formula & space group & case & functional & remark & result \\
\hline
NbSe2 & P63/mmc & sheet, 4 layers & LDA & - & electronic density of states near the Fermi level (within about 0.2 eV) 0.683 states/eV per atom \\
orthorhombic Fe2MoB4 & Immm & - & r2SCAN & - & electronic density of states near the Fermi level (within about 0.2 eV) 0.398 states/eV per atom; DOS spin polarization near EF -45.21 %; maximum site-projected spin moment 1.162 Bohr magnetons \\
rhombohedral Ag & R-3m & (10-11) surface plane, 12.3 Å thick layer & LDA & - & electronic density of states near the Fermi level (within about 0.2 eV) 0.284 states/eV per atom \\
PtBi2 & I4/mmm & (100) surface, 6.8 Å film & PBEsol & - & electronic density of states near the Fermi level (within about 0.2 eV) 0.571 states/eV per atom \\
Ti & - & (0001) film, around 12 angstroms thick, outermost titanium swapped out for copper & PBEsol & doubtful & electronic density of states near the Fermi level (within about 0.2 eV) 0.587 states/eV per atom \\
tetragonal HfTiCN & P4/mmm & (110) surface plane, 6.8 Å thick layer & PBE & - & electronic density of states near the Fermi level (within about 0.2 eV) 0.291 states/eV per atom \\
rutile MoO2 & P42/mnm & (001) surface, 6.3 Å film & PBEsol & doubtful: the cells may differ in a second way, such as a distortion that only some of them made, so their differences needn't come from the stated change & electronic density of states near the Fermi level (within about 0.2 eV) 0.322 states/eV per atom; maximum site-projected spin moment 0.000 Bohr magnetons \\
tetragonal Al2CuNi & P4/mmm & (110) surface plane, 6.2 Å thick layer & LDA & - & electronic density of states near the Fermi level (within about 0.2 eV) 0.389 states/eV per atom \\
orthorhombic MoW2 & Fmmm & (001) surface plane, 20.2 Å thick layer & PBEsol & - & electronic density of states near the Fermi level (within about 0.2 eV) 0.621 states/eV per atom \\
orthorhombic NbTaAsP & Imm2 & (010) surface plane, 6.8 Å thick layer & PBE & - & electronic density of states near the Fermi level (within about 0.2 eV) 0.506 states/eV per atom \\
rhombohedral SnSi4C3Ge2 & R3m & - & PBE & - & electronic density of states near the Fermi level (within about 0.2 eV) 0.127 states/eV per atom \\
trigonal HfCu2P2 & P-3m1 & - & r2SCAN & - & electronic density of states near the Fermi level (within about 0.2 eV) 0.105 states/eV per atom \\
fcc Pd & - & (111) surface plane, 13.4 Å thick layer & PBEsol & - & electronic density of states near the Fermi level (within about 0.2 eV) 2.230 states/eV per atom \\
trigonal Al2Zn & P-3m1 & - & r2SCAN+D4 & - & electronic density of states near the Fermi level (within about 0.2 eV) 0.324 states/eV per atom; mean Fermi speed 13.65 10⁵ m/s \\
monoclinic SnTiSe4 & C2/m & - & vdW-DF-cx & - & electronic density of states near the Fermi level (within about 0.2 eV) 0.348 states/eV per atom \\
hexagonal VSi2 & - & (0001) surface plane, 10.5 Å thick layer & PBEsol & - & electronic density of states near the Fermi level (within about 0.2 eV) 0.663 states/eV per atom; DOS spin polarization near EF -5.47 %; maximum site-projected spin moment 0.861 Bohr magnetons \\
Pd2Co3 & - & (001) film, ≈8-Å-thick layer, film plane {210} in the underlying cubic frame & PBEsol & - & electronic density of states near the Fermi level (within about 0.2 eV) 1.179 states/eV per atom; DOS spin polarization near EF -73.25 %; maximum site-projected spin moment 1.943 Bohr magnetons \\
fcc Co & - & (111) surface plane, 12.0 Å thick layer & revPBE & - & electronic density of states near the Fermi level (within about 0.2 eV) 0.899 states/eV per atom; DOS spin polarization near EF -67.34 %; maximum site-projected spin moment 1.700 Bohr magnetons \\
W2MoGe3Si3 & Cm & (010) surface, 7.0 Å film & PBEsol & - & electronic density of states near the Fermi level (within about 0.2 eV) 0.713 states/eV per atom \\
PtCoSi2 & - & (010) film, ca. 12 Å thick, in the ordered crystal's own setting, outermost Pt sites occupied by Ni & PBEsol & - & electronic density of states near the Fermi level (within about 0.2 eV) 0.316 states/eV per atom \\
TaW & Cmme & (010) surface, 4.6 Å film & r2SCAN & - & electronic density of states near the Fermi level (within about 0.2 eV) 1.234 states/eV per atom \\
Au & - & (111) film, around 12 angstroms thick, outermost gold swapped out for palladium & PBE & - & electronic density of states near the Fermi level (within about 0.2 eV) 0.551 states/eV per atom \\
BaNi2P2 & I4/mmm & (101) surface, 7.5 Å film & WC & - & electronic density of states near the Fermi level (within about 0.2 eV) 0.767 states/eV per atom \\
monoclinic Rh5Ru & C2/m & (100) surface plane, 11.3 Å thick layer & PBE & - & electronic density of states near the Fermi level (within about 0.2 eV) 1.252 states/eV per atom \\